First-principles data

HfNi₄As₂(001) surface (P4₂/mnm, tetragonal), 7.5 Å film
functional: revPBE
E_vac − EF: 4.3 eV

MnP-type PdSi (Pnma)
functional: MS2
DOS within ~0.4 eV of EF: 0.254 states/eV per atom